Computed values

Mg$_3$Pd$_2$Sn$_3$ (space group Cmcm); r²SCAN; n(Pd 4d) per atom summed over filled states 9.5; occupied Pd 4d band centre relative to E$_F$ -3.58 eV; n(Sn 5s) per atom summed over filled states 1.6; occupied Sn 5s band centre relative to E$_F$ -7.58 eV; n(Sn 5p) per atom summed over filled states 3.3; occupied Sn 5p band centre relative to E$_F$ -3.00 eV
Ba$_2$YAlS$_5$ (space group Cmc2$_1$); r2SCAN+rVV10; n(Ba 5p) per atom summed over filled states 6.0; centroid of the occupied Ba 5p PDOS (E$_{VBM}$ = 0) -11.52 eV; n(Y 4d) per atom summed over filled states 1.8; n(Al 3p) per atom summed over filled states 1.6; n(S 3p) per atom summed over filled states 5.0; centroid of the occupied S 3p PDOS (E$_{VBM}$ = 0) -1.48 eV